DFT results

At the r2SCAN+rVV10 level, K₄Hf₂(O₂)F₁₀ [Pnnm] shows a net magnetic moment of 0.0 μB per atom.
According to r²SCAN, NaLiAu₄ [F4̄3m] has a density of 11.54 g/cm³, an energy above competing phases of 44 meV/atom, a cohesive energy of 3.07 eV/atom and a states at Fermi level of 0.27 per eV per atom.
At the r²SCAN level, HoCo₂B₂ [I4/mmm] shows a lowest plasma frequency of any direction of 3.99 eV, a highest plasma frequency of any direction of 5.32 eV, a root-mean-square Fermi velocity of 5.60 10⁵ m/s, a resistivity times mean free path of 14.1 10⁻¹⁶ Ω m², a resistivity times mean free path, along the best axis of 9.7 10⁻¹⁶ Ω m² and a resistivity times mean free path, along the worst axis of 18.1 10⁻¹⁶ Ω m².
At the strained cells' stresses (r2SCAN) level, CaCdZnSb2 [P3m1] (temperature: 300, bands: hse06, carriers: electrons, doping: 19) shows a longitudinal modulus, as AMSET was given it of 72 GPa.
At the r2SCAN+rVV10 level, Bi₂SeS₂ [R3m] shows a bulk modulus of 35 GPa.
Experiment gives CaMo6S8 (R-3) a superconducting temperature of 8 K (Chevrel phase). According to anisotropic Eliashberg theory in PBEsol, CaMo₆S₈ [R3̄] has a superconducting temperature by anisotropic Eliashberg theory of 10.5 K.
According to HSE06+D3, CuSbTe₂ [Pnma] has a volume of 27 Å³ per atom.
At the mBJ level, Bi2Ga4O9 [Pbam] shows a computed excess of the least direct gap over the band gap in mBJ of 0.06 eV.
According to r2SCAN+DMFT at 600 K with a fixed double counting, Mg₂MnCu₃Sb₂As [Imm2] (double counting: fixed, bands: r2scan, kelvin: 600) (remark: sensitive to the assumed scattering) has a paramagnet's power factor at 600 K by DMFT of 13.5 μW/(cm K²).
In the lab, GeTe (R3m) shows a density of 6.14 g/cm³. According to r2SCAN+D4, GeTe [P6₃mc] has a density of 5.61 g/cm³ and a states at Fermi level of 0.066 per eV per atom.
At the r2SCAN+rVV10 level, Ti₅NbSb₂ [P4̄m2] shows a net magnetic moment of 0.5 μB per atom.
At the r²SCAN level, GeSiO₄ [Cmmm] shows a formation energy of -2.3 eV per atom.
According to PBEsol, with the gap widened to HSE06's, beta-GaSe [P63/mmc] (carriers: holes) has an electronic permittivity with the gap widened to HSE06's of 6.6 and a static permittivity with the gap widened to HSE06's of 8.8.
According to r2SCAN+D4, BiAsO₃ [P1̄] has a computed least direct gap of 3.19 eV.
At the r²SCAN level, the (213) face of Fe₅AlB₂ [I4/mcm] shows a surface energy of 2.3 J/m².
According to r²SCAN, Cs₃Al₃OSe₄S [P1̄] has a computed band gap of 3.3 eV.